[DFT-r2SCAN] Y2Pd6P3 (P31m), Hf substituting for Y, 1 in 6: average DOS within approximately ±0.4 eV of the Fermi level = 0.429 states/eV per atom
[DFT-PBEsol] Ti2NiAl3 (P63/mmc): transverse sound velocity vt of the polycrystalline aggregate = 4.617 km s⁻¹, Debye temperature from elastic constants = 622.1 K
[optB88-vdW] Al2AsSb (Pmc21): enthalpy of formation = -0.4 eV/atom
[DFT-HSE06] Nb3Ta2CN4 (P-6m2, #187), substitutional Mo impurity at the Nb site (Mo_Nb) (site 2 of 2), 1/12 substitution: substitutional energy = 1.3 eV
[DFT-PBEsol] InRh2Y2 (C2/m, #12), substitutional Sc impurity at the Y site (Sc_Y), 1/12 substitution (remark: doubtful: it relaxed to a cell whose proportions differ from the given one's by over 8%): substitutional energy = 0.2 eV
[DFT-PBEsol] Pu4O4ICl3 (I4mm, #107) (remark: doubtful: the cell and its end members may not have kept one structure): energy relative to the composition-weighted average of PuOCl and PuOI in their P4/nmm forms = 30.97 meV per atom
[LC-ωPBE] Al8P5Bi3 (Pm, #6): calculated band gap = 4.6 eV
[HSE12s] Pt2Cu3 (P42/m), Au substituting for Pt, 1 in 12: average DOS within approximately ±0.4 eV of the Fermi level = 0.288 states/eV per atom
[DFT (LDA)] Y8Si3Te3Se (R-3m, #166), neutral Y-site vacancy (V_Y) (6-fold site), 30-atom host supercell: average DOS within approximately ±0.4 eV of the Fermi level = 0.508 states/eV per atom
[HISS] Pb2CdO2I2 (C2/m): CBM effective mass = 0.43 m_e
[DFT-HSE06] IrF4 (Fdd2): net spin moment = 0.2 μB/atom
[PBEsol+D3] Al6N5P (R3, #146) (remark: doubtful: it includes the strain energy of another functional's geometry): enthalpy of formation = -1.3 eV/atom